Calculated properties

| Crystal | Space group | Case | Theory | Remark | out-of-plane strain ε_⊥ for the (001) orientation [%] |
|---|---|---|---|---|---|
| Y3Si6N11 | P4bm, #100 | -1.5% (001) biaxial strain | DFT (r2SCAN) | - | 0.494 |
| Hf4CrN5 | I4/m, #87 | -1% (001) biaxial strain | DFT-PBEsol | - | 0.345 |
| SnSi4Ge5 | I-4m2 | +1.5% biaxial strain in the (001) plane | DFT-PBE | - | -1.094 |
| Au2PdIn | P4/mmm | -1% biaxial strain in the (001) plane | DFT-PBEsol | - | 1.761 |
| t-HfO2 | - | -2.4% (001) biaxial strain | DFT-PBEsol | - | 1.179 |
| Cu2ZnSnSe4 | I-42m | +1.6% biaxial strain in the (001) plane | DFT-PBEsol | - | -2.077 |
| CoNi2Cu | P4mm, #99 | -3% (001) biaxial strain | DFT-PBE | - | 3.552 |
| NiCu2Al | P2/m | +1% biaxial strain in the (001) plane | DFT-PBE | doubtful | -0.673 |
| K2PdCl4 | P4/mmm, #123 | +0.75% (001) biaxial strain | DFT (r2SCAN) | - | -0.477 |
| MnFePdNi5 | P4/mmm, #123 | -1.5% (001) biaxial strain | DFT-PBEsol | - | 1.718 |
| WTiO4 | I-4m2, #119 | +1.5% (001) biaxial strain | DFT (r2SCAN) | - | -0.555 |
| RuPt4 | I4/mmm | -0.75% biaxial strain in the (001) plane | DFT-PBE | - | 0.853 |
| SrBaTi2O6 | P4/mmm, #123 | +2% (001) biaxial strain | DFT-PBEsol | - | -1.204 |
| Ruddlesden-Popper Sr2SnO4 | I4/mmm, #139 | -1% (001) biaxial strain | DFT (r2SCAN) | - | 0.651 |
| ordered Hf0.75Zr0.25O2 | I-42m, #121 | +2% (001) biaxial strain | DFT-PBE | - | -0.725 |
| CaIn2Si2 | P4mm, #99 | -1% (001) biaxial strain | DFT (r2SCAN) | - | 0.612 |